First-principles data

Within PBE+D3, the (0001) surface of β-Si3N4 [P63/m] (5.8 Å film) is found to have a conduction band minimum below the vacuum level of 3.62 eV. In experiments on Si3N4 (amorphous), the electron affinity is 2.1 eV.
Co₃NiCu₂ [C2/m] was studied in SevenNet-0 (machine-learned potential), where its polycrystalline shear modulus in the Voigt-Reuss-Hill approximation equals 51.99 GPa, its E_VRH equals 142.2 GPa, its ν (Hill average) equals 0.368, its polycrystalline longitudinal sound velocity equals 5.285 km/s, its shear sound speed (polycrystalline) equals 2.418 km/s and its Debye characteristic temperature from elastic data equals 361.7 K.
Within DFT-LDA, an antimony-for-bismuth substitution in Na₃BiSe₄ [I4̄3m] (site fraction 1/4) is found to have a computed largest spacing between adjacent energy levels near the Fermi level of 1.016 eV and a computed occupied-unoccupied gap of 0.000 eV.
Hf substituting for Nb in SbNbS4 [P-6m2] (1 in 4) was studied in vdW-DF-cx, where its density of states within about 0.4 eV of the Fermi energy equals 0.583 states/eV per atom.
Within r2SCAN meta-GGA, a Cd₃S₂Se(112̄0) slab [P3̄m1] (thickness t = 3.9 Å) is found to have a mean nearest-neighbor separation of 2.510 angstrom, a vertical distance between the film's topmost and bottommost nuclei of 2.516 angstrom and a shortest interatomic distance d_min of 2.482 angstrom.
Within MACE-MPA-0 (machine-learned potential), a neutral Ta vacancy (4-fold site) in Ta5Si3 [Fmmm] (32-atom cell, Si-rich) is found to have a defect formation energy of 1.35 eV.
Within HSE06 hybrid DFT, ScSbSe₂Te [R3m] is found to have a computed lowest direct bandgap of 0.756 eV.
an In₄GaP₂As₃(100) slab [Imm2] (thickness t = 6.4 Å) was studied in r2SCAN meta-GGA (remark: doubtful: it includes the strain energy of another functional's geometry), where its surface energy equals 0.69 J/m².
Within DFT (PBE), PtPdSi₂ [Pmn2₁] is found to have a density of states within about 0.2 eV of the Fermi energy of 0.231 states/eV per atom.
A two-dimensional crystal of InGaS₂ [P3̄m1] (1L) was studied in PBEsol+D3(BJ) (remark: doubtful), where its ionization energy equals 6.47 eV.
Al₆As₄SbP [Cm] was studied in DFT (PBE), where its formation energy per atom equals -0.44 eV/atom.
In₅GaSe₆ [Cm] was studied in SevenNet-l3i5+D3(BJ) (machine-learned potential), where its softest optical mode frequency at q = 0 (negative if unstable) equals 30.28 cm^-1.